{"formula": "C9H24Al2N2", "sg": "P2/c", "xc": "r2SCAN+rVV10", "closest H–C contact distance [Å]": 1.09, "closest N–C contact distance [Å]": 1.47, "closest Al–C contact distance [Å]": 1.97}
{"formula": "BaAuGe", "sg": "P213", "xc": "r2SCAN", "closest Au–Ge contact distance [Å]": 2.53, "closest Ba–Ge contact distance [Å]": 3.38}